{"formula": "Pd5Ge", "sg": "C2/m", "case": "(130) surface", "xc": "RPBE", "work function [eV]": 4.62}